DFT results

We ran r²SCAN on Pd4Se (space group P-421c) and found that its (s11 + s12) at T = 0 K is 7.64 1/TPa, its elastic compliance S13 at 0 K is -5.46 1/TPa and its elastic compliance S33 at 0 K is 13.5 1/TPa.

When Ru7Mo (space group P-6m2) is calculated with r²SCAN, the (s11 + s12) at T = 0 K is 1.50 1/TPa, the elastic compliance S13 at 0 K is -0.42 1/TPa and the elastic compliance S33 at 0 K is 1.78 1/TPa.

We ran r²SCAN on Cr2BaAs2 (space group I4/mmm) and found that its (s11 + s12) at T = 0 K is 13.8 1/TPa, its elastic compliance S13 at 0 K is -7.57 1/TPa and its elastic compliance S33 at 0 K is 21.5 1/TPa.

When alumotantite (TaAlO4) is calculated with r²SCAN, the elastic compliance S11 at 0 K is 3.45 1/TPa, the elastic compliance S22 at 0 K is 2.98 1/TPa, the elastic compliance S33 at 0 K is 3.18 1/TPa, the elastic compliance S12 at 0 K is -0.99 1/TPa, the elastic compliance S13 at 0 K is -1.17 1/TPa and the elastic compliance S23 at 0 K is -0.70 1/TPa.

When HfZrO4 (space group Cmmm) is calculated with r²SCAN, the elastic compliance S11 at 0 K is 2.58 1/TPa, the elastic compliance S22 at 0 K is 2.62 1/TPa, the elastic compliance S33 at 0 K is 2.67 1/TPa, the elastic compliance S12 at 0 K is 0.17 1/TPa, the elastic compliance S13 at 0 K is -0.88 1/TPa and the elastic compliance S23 at 0 K is -0.87 1/TPa.

When wurtzite MgSe (space group P63mc) is calculated with r2SCAN+rVV10, the (s11 + s12) at T = 0 K is 12.0 1/TPa, the elastic compliance S13 at 0 K is -5.59 1/TPa and the elastic compliance S33 at 0 K is 18.4 1/TPa.

We ran r²SCAN on InPdLa (space group P-62m) and found that its (s11 + s12) at T = 0 K is 16.2 1/TPa, its elastic compliance S13 at 0 K is -11.2 1/TPa and its elastic compliance S33 at 0 K is 25.1 1/TPa.

We ran r²SCAN on Ca3BN3 (space group P4/mmm) and found that its (s11 + s12) at T = 0 K is 5.63 1/TPa, its elastic compliance S13 at 0 K is -1.75 1/TPa and its elastic compliance S33 at 0 K is 7.53 1/TPa.